| Compound | Symmetry | Case | Method | Remark | Work function [eV] |
|---|---|---|---|---|---|
| TiAl | P4/mmm | free-standing 1.83 nm thick (110) film, indices of the four-atom cell, 13 atomic layers, both faces Al-terminated | r2SCAN | this method missed its lab check on elements' work functions; magnetic here, unlike the bulk, perhaps spuriously | 4.15 |
| TaC (tantalum carbide) | Fm-3m, no. 225 | suspended (100)-oriented film, 1.34 nm in thickness,, 6 atomic layers | PBEsol on rescaled r²SCAN geometries | this method missed its lab check on elements' work functions | 3.73 |